{"compound": "K3LiCa4B4O12", "space_group": "R3, rhombohedral", "method": "r2SCAN, of the electrons alone, at long wavelengths", "refractive index": 1.582, "linear birefringence": 0.011}
{"compound": "SnF3", "space_group": "R-3", "method": "r2SCAN, of the electrons alone, at long wavelengths", "refractive index": 1.620, "linear birefringence": 0.045}
{"compound": "MgCa4Si2N6", "space_group": "Fddd, orthorhombic", "method": "r2SCAN, of the electrons alone, at long wavelengths", "refractive index": 2.168, "linear birefringence": 0.023}
{"compound": "TiO2 (titanium(IV) oxide)", "space_group": "Cmmm, orthorhombic", "method": "r2SCAN, of the electrons alone, at long wavelengths", "refractive index": 2.566, "linear birefringence": 0.292, "expt.": "TiO2 (orthorhombic): refractive index 2.586 (293 K); TiO2 (phase not stated): size of the birefringence 0.287 (single crystal)"}
{"compound": "tetragonal WO3", "space_group": "P4/ncc", "method": "r2SCAN, of the electrons alone, at long wavelengths", "refractive index": 2.429, "linear birefringence": 0.504, "expt.": "WO3 (P21/c): refractive index 2.3, size of the birefringence 0.42 (single crystal, 298 K, maximum birefringence, modified Chaulnes method)"}
{"compound": "RaCO3", "space_group": "R3m", "method": "r2SCAN, of the electrons alone, at long wavelengths", "refractive index": 1.655, "linear birefringence": 0.171}
{"compound": "SrBaNF", "space_group": "R3m, rhombohedral", "method": "r2SCAN, of the electrons alone, at long wavelengths", "refractive index": 2.160, "linear birefringence": 0.274}
{"compound": "rubidium tantalum oxide Rb3TaO4", "space_group": "C2, monoclinic", "method": "r2SCAN, of the electrons alone, at long wavelengths", "refractive index": 1.581, "linear birefringence": 0.021}